First-principles data

Calculations on the (11-20) surface of HgZn$_{2}$Se$_{2}$Te (P3m1) (4.2 Å thick film) with HISS (remark: doubtful: it includes the strain energy of another functional's geometry) yield a surface energy σ of 0.20 J/m2. With HSEsol, we obtain for the (100) surface of LiSrBi (Pnma) (4.0 Å thick film) an electron affinity (EA) of 1.73 eV. Calculations on Al substituting for Ti in rock-salt TiN (Fm-3m) (1 in 16) with GGA-PBEsol yield a DOS within ~0.4 eV of E$_{F}$ of 0.371 states/eV per atom. Calculations on the (010) surface of Rb$_{2}$LiAs (Cmcm) (16.4 Å thick film) with HSE06 yield an electron affinity (EA) of 2.11 eV. With r²SCAN, we obtain for Cu$_{3}$Sb (Pm-3m) an average volume per atom of 14.5 Å³/atom. Calculations on ZrTa$_{5}$Ru$_{8}$Ga$_{2}$ (P2/m) with GGA-PBEsol yield an average volume per atom of 15.1 Å³/atom. With LDA, we obtain for I$_\text{S}$ in hexagonal GaS (1 in every 16 substituted) (remark: doubtful: it includes the strain energy of another functional's geometry) a substitution energy E$_{sub}$ of 1.62 eV. Calculations on the (11-20) surface of HfTi$_{3}$As$_{2}$P$_{2}$ (P3m1) (3.6 Å thick film) with GGA-PBEsol yield a DOS within ~0.2 eV of E$_{F}$ of 0.590 states/eV per atom.